Simulation summary

Calculations on the reaction WF6 → WF5* + F* (dissociative adsorption) on bare Cu2O(111) (1.24 nm² cell) with r2SCAN+rVV10 (remark: other bonds change too) yield a saddle-point distance R(W···O) of the bond formed in the reaction of 1.85 Å, a saddle-point distance R(F···Cu) of the bond formed in the reaction of 1.79 Å and a TS bond length of the scissile W-F bond of 2.65 Å.